DFT results

| Formula | Case | Functional | Remark | Result |
|---|---|---|---|---|
| O vacancy holding one H in amorphous Ga-Zn oxide (Ga:Zn = 1:1) | mean over 4 sites with 2×Ga + 2×Zn around each | HSE | a learned potential made the glass; not checked against measurements; the RPA puts such levels lower in energy; some of its traps are shallow in r2SCAN, and may ionise in a larger cell | (1-/1+) CTL below the CBM -0.33 eV; energy separation EC − ET for the +1/-1 transition, each charge state having made any downhill hop -0.35 eV |
| O_i in amorphous InGaZnO4 with a low mass density of 5.24 g/cm³ | site optimized at q = 0 to a peroxide unit, with In neighbors 2.15 and 2.43 Å from one O and 2.15 and 2.23 Å from the other | HSE06 (relaxed in HSE06) | a learned potential made the glass; not checked against measurements, and a related check on crystals missed; one site in one model; includes a lasting rearrangement of the glass | (1-/0) CTL below the CBM 0.71 eV; (2-/1-) CTL below the CBM 1.60 eV; (2-/0) CTL above the VBM 1.50 eV; (1-/0) CTL above the VBM 1.94 eV; (2-/1-) CTL above the VBM 1.05 eV |